First-principles data

According to PET-OMat-S+D3(BJ) (machine-learned potential), CGa$_2$S in I$\bar{4}$2d, tetragonal (remark: without LO-TO splitting) has a highest optical phonon frequency at Γ of 701 cm-1.
At the DFT (PBEsol) level, cesium dibromoiodate(I) (CsIBr$_2$) in R$\bar{3}$m, rhombohedral shows a volume of 38 Å^3/atom.